DFT results

Formula & Symmetry & Method & Shear modulus μ [GPa] & E [GPa] & Poisson's ratio & Calculated density [g/cc] & Bulk modulus B [GPa] & Universal anisotropy factor A$_{U}$ & measured \\
\hline
ZrCaGeO$_{5}$ & P$\bar{1}$, No. 2 & DFT (r2SCAN) & 58.8 & 150 & 0.27 & 4.43 & 104 & 0.92 & - \\
LaAs$_{2}$P$_{3}$ & P2$_{1}$/m, No. 11 & DFT (r2SCAN) & 29.0 & 72.1 & 0.24 & 4.70 & 33.3 & 3.2 & - \\
TaSn$_{2}$Se$_{6}$ & C2/m, No. 12 & r²SCAN+rVV10 & 18.4 & 46.4 & 0.26 & 6.35 & 25.6 & 5.2 & - \\
Cs3Tl2Br7 & I4/mmm & r²SCAN+rVV10 & 5.9 & 16.1 & 0.36 & 4.77 & 19.5 & 1.4 & - \\
Pd$_{3}$Ge & Pnma, No. 62 & DFT (r2SCAN) & 38.9 & 108 & 0.38 & 10.7 & 147 & 0.83 & - \\
InAu$_{2}$LaGe & P4/nmm, No. 129 & DFT (r2SCAN) & 35.7 & 95.0 & 0.33 & 10.7 & 92.4 & 0.63 & - \\
Pd$_{2}$La$_{2}$O$_{5}$ & P4$_{2}$/m, No. 84 & DFT (r2SCAN) & 56.9 & 151 & 0.33 & 7.48 & 143 & 0.51 & density = 7.555 g/cm³ (powder, X-ray) \\
C$_{10}$H$_{10}$CuN$_{6}$O$_{6}$ & P$\bar{1}$, No. 2 & r²SCAN+rVV10 & 9.4 & 24.2 & 0.29 & 1.80 & 12.9 & 12 & - \\
Ta$_{5}$TiC$_{4}$ & C2/m, No. 12 & DFT (r2SCAN) & 136 & 348 & 0.28 & 13.1 & 264 & 0.18 & - \\
CaMgPb & Pnma & DFT (r2SCAN) & 31.4 & 75.0 & 0.19 & 5.42 & 40.6 & 0.08 & - \\
ordered Sc$_{4.5}$In$_{1.5}$N & P$\bar{3}$m1, No. 164 & DFT (r2SCAN) & 56.2 & 140 & 0.24 & 4.77 & 90.6 & 0.41 & - \\
Ga$_{2}$PdCa & Cmcm, No. 63 & DFT (r2SCAN) & 29.6 & 77.6 & 0.31 & 6.26 & 62.0 & 1.1 & - \\
V2Rh3Pt3 & P-6m2 & DFT (r2SCAN) & 107 & 282 & 0.32 & 14.7 & 264 & 0.10 & - \\
AuPtZr & Cmcm, No. 63 & DFT (r2SCAN) & 68.5 & 182 & 0.33 & 14.8 & 181 & 0.88 & - \\
PtSi$_{4}$P$_{4}$ & P1, No. 1 & DFT (r2SCAN) & 67.8 & 168 & 0.24 & 4.44 & 106 & 0.77 & - \\
Rb$_{3}$Sn$_{2}$S$_{2}$O$_{8}$Cl$_{3}$ & C2/m, No. 12 & DFT (r2SCAN) & 11.0 & 28.2 & 0.28 & 3.41 & 20.1 & 0.71 & - \\
InMn$_{2}$O$_{5}$ & Cmcm, No. 63 & r²SCAN+U & 61.2 & 162 & 0.32 & 5.28 & 152 & 0.60 & - \\
AlCaF$_{6}$ & Fm$\bar{3}$m, No. 225 & DFT (r2SCAN) & 18.8 & 51.2 & 0.36 & 2.29 & 62.3 & 11 & - \\
PrRu2P2 & I4/mmm & DFT (r2SCAN) & 72.0 & 180 & 0.25 & 7.79 & 101 & 1.9 & - \\
AuSrO$_{2}$ & C2/m, No. 12 & DFT (r2SCAN) & 34.8 & 92.8 & 0.33 & 8.31 & 91.5 & 1.2 & - \\
ordered Sr$_{0.5}$Ca$_{0.5}$AuP & P$\bar{3}$m1, No. 164 & DFT (r2SCAN) & 41.0 & 104 & 0.27 & 7.37 & 70.1 & 0.50 & - \\
InHg$_{2}$AgSe$_{4}$ & I$\bar{4}$2m, No. 121 & r²SCAN+rVV10 & 12.1 & 33.5 & 0.39 & 6.89 & 51.1 & 1.7 & - \\
CrTiSbO6 & P42nm & r²SCAN+U & 115 & 294 & 0.28 & 5.47 & 221 & 1.5 & - \\
Dy$_{4}$Sb$_{3}$ & I$\bar{4}$3d, No. 220 & r²SCAN+rVV10 & 35.8 & 92.6 & 0.30 & 8.91 & 75.5 & 0.25 & - \\